Computed values

[PET-OMAD-S (machine-learned potential)] Hf3Zr2CN4 (No. 160), neutral missing Hf atom (site 3 of 3), 30-site supercell, all Δμ = 0 relative to the elemental phases: defect formation energy = 3.43 eV